Simulation summary

Cs2HfF6 (cesium hafnium fluoride) (P-3m1, trigonal) | r2SCAN | magnetic moment per atom 0.00 Bohr magnetons per atom
ScGaN2 (scandium gallium nitride) (P3m1, trigonal) | r²SCAN+rVV10 | magnetic moment per atom 0.00 Bohr magnetons per atom
ZrNb3C4 (zirconium niobium carbide) (Pm-3m, cubic) | r2SCAN | magnetic moment per atom 0.00 Bohr magnetons per atom
Zn(NO3)2 (R-3, rhombohedral) | r²SCAN+rVV10 | magnetic moment per atom 0.00 Bohr magnetons per atom